| Crystal | Symmetry | Functional | Mean density of states in a window of roughly ±0.4 eV centred on E<sub>F</sub> [states/eV per atom] |
|---|---|---|---|
| orthorhombic intermetallic Ca<sub>4</sub>ZnCu<sub>5</sub>Al<sub>2</sub> | Amm2 | r2SCAN meta-GGA | 0.446 |